Compound  Symmetry  Case  Functional  Remark  ΔE$_{sub}$ [eV]
trigonal PbSn$_2$S$_3$  #164  In atom occupying a Pb lattice site, site fraction 1/4  MACE-MPA-0 (machine-learned potential)  -  0.36
cubic K$_2$ZrTaO$_6$  #225  Hf atom occupying a Zr lattice site, site fraction 1/4  SevenNet-0 (machine-learned potential)  -  -0.67
tetragonal Ba$_2$Pd$_4$AuGe$_3$  #115  Zn atom occupying an Au lattice site, site fraction 1/4  hybrid DFT (HSE06)  -  -0.39
rutile RuO$_2$  -  H atom occupying an O lattice site, site fraction 1/16  DFT-PBEsol  -  2.53
Sr6SeTe5  C2/m  Bi substituting for Te (site 1 of 3), 1 in 15  r2SCAN+D3(BJ)  -  2.94
monoclinic SnGe$_2$Si$_4$  #5  P atom occupying a Si lattice site (site 2 of 8), site fraction 1/16  MS-B86bl  doubtful: it includes the strain energy of another functional's geometry  0.57
Ni3InC  R-3m  N substituting for C, 1 in 7  PET-OMat-S (machine-learned potential)  -  -0.28
trigonal K$_3$Na$_3$Bi$_2$  #156  Rb atom occupying a K lattice site (next to 4 Bi, 1 K and 6 Na), site fraction 1/12  r2SCAN+D4  -  0.16
orthorhombic ZrCuGe  #62  Sc atom occupying a Zr lattice site, site fraction 1/8  r2SCAN+SOC  doubtful: it includes the strain energy of another functional's geometry  -0.07
orthorhombic Cu$_2$ZnSnO$_4$  #25  In atom occupying a Cu lattice site (site 1 of 2), site fraction 1/8  DFT (LDA)  doubtful: it includes the strain energy of another functional's geometry  -1.77
monoclinic KTaO$_3$  #12  Ge atom occupying a Ta lattice site, site fraction 1/6  DFT (r2SCAN)  -  7.03
Sn2GeSi9  P1  In substituting for Sn (next to 2 Ge and 2 Si), 1 in 4  DFT-PBEsol  doubtful  0.39
YIrZn  P31m  Sc substituting for Y, 1 in 9  optPBE-vdW  doubtful: it includes the strain energy of another functional's geometry  0.19
hexagonal La$_5$Si$_3$O  #193  S atom occupying an O lattice site, site fraction 1/4  DFT (r2SCAN)  doubtful  1.69
rhombohedral SrIn$_2$P$_2$  #166  Zn atom occupying an In lattice site, site fraction 1/14  hybrid DFT (HSE06)  doubtful  0.66
tetragonal Fe$_3$Co$_4$Al  #123  Ru atom occupying a Co lattice site, site fraction 1/16  DFT (r2SCAN)  doubtful: it includes the strain energy of another functional's geometry  0.48
trigonal Pb$_2$CdSeTe$_2$  #164  Bi atom occupying a Te lattice site, site fraction 1/8  DFT-PBEsol  -  1.43
rhombohedral TaS$_2$H  #160  I atom occupying a S lattice site (site 1 of 2), site fraction 1/14  mBEEF  doubtful: it includes the strain energy of another functional's geometry  2.29
monoclinic Hf$_2$Zr$_2$VS$_{10}$  #12  Ti atom occupying a Zr lattice site, site fraction 1/4  MACE-MPA-0 (machine-learned potential)  doubtful: it includes the strain energy of another functional's geometry  0.67
monoclinic LaSe$_2$  #12  Sb atom occupying a Se lattice site (next to 4 La and 1 Se), site fraction 1/16  DFT-PBEsol  doubtful: the cells may differ in a second way, such as a distortion that only some of them made, so their differences needn't come from the stated change  2.09
chalcopyrite AgGaS$_2$  -  Fe atom occupying a Ga lattice site, site fraction 1/8  PET-OMat-S (machine-learned potential)  -  1.24
monoclinic Sc$_6$InAl$_5$  #12  Ga atom occupying an Al lattice site (site 3 of 3), site fraction 1/10  SevenNet-0 (machine-learned potential)  -  -0.34
triclinic AgSbS$_2$  #2  Mn atom occupying an Ag lattice site (2-fold site), site fraction 1/8  DFT-PBEsol  -  0.43
rhombohedral Ta$_8$Ge$_5$  #166  Al atom occupying a Ge lattice site (12-fold site), site fraction 1/10  PET-OMAD-S (machine-learned potential)  -  -0.25